Calculated properties

With r2SCAN, we obtain for a Ga atom (neighbours O at 1.91, 1.91, 1.99, 2.06 and 2.12 Å; H at 1.88 Å; nearest metal Zn at 2.86 Å; 1.88 Å from the defect) at interstitial H (charge -1; as H on metal; nearest metals In at 1.9 Å, Ga at 1.9 Å, Zn at 2.0 Å, Ga at 3.1 Å and Ga at 3.3 Å) in amorphous multicomponent oxide with In, Ga and Zn cations in a mole ratio of 1:3:2 (remark: not checked against measurements; a learned potential made the glass; usually not the lowest form at this charge; without the cell's charged background, about 0.2 eV higher per unit of positive charge; with the core hole its sign may differ) a Ga 1s XPS binding energy shift (initial-state approximation) referenced to the mean of all Ga sites in the defect-free film of -0.06 eV and a ΔE_B(Ga 1s, initial state) with respect to the same site in the defect-free cell of -0.33 eV.

Calculations on H3PO4-mediated aqueous Si-O bond scission in Si(OH)3-OSi(CH3)3, modelling a silylated oxide or a low-k film (associative alternative to the lowest reaction path identified, at 1 M etchant with 3 more explicit waters) with r²SCAN-D4/SMD//B3LYP-D4 (remark: this method missed its lab check) yield a Gibbs free energy barrier at 25 °C (largest rise from the reactants or any preceding minimum) of 69.4 kJ/mol.